| Compound | Space group | Case | Theory | Remark | Formation energy E_f [eV] |
|---|---|---|---|---|---|
| Ba2SrPd4Sn3 | P-4m2 | neutral Pd vacancy (site 2 of 3), 30-atom cell, from the pure elements | SG4 | doubtful: it includes the strain energy of another functional's geometry | 1.3 |